Calculated properties

r2SCAN run on Ti2Si5C7 (R3m), -2.25% biaxial strain in the (0001) plane finished: hole mass (harmonic mean over directions) = 0.825 m_e, energy relative to the unstrained cell = 18.35 meV/atom, mean in-plane stress, positive in tension = -12.12 GPa
rev-vdW-DF2 run on SnPtSe3 (C2/m, No. 12), +5.4% [100]/[010] shear strain finished: hole mass (harmonic mean over directions) = 1.315 m_e, energy relative to the unstrained cell = 1.610 meV/atom, shear stress = 0.352 GPa